DFT (r2SCAN) gives Ni15AlGe4 (P4/mmm) an average atomic basin volume of nickel from Bader analysis of 11.1 Å3, an average atomic basin volume of aluminum from Bader analysis of 5.0 Å3 and an average atomic basin volume of germanium from Bader analysis of 12.3 Å3.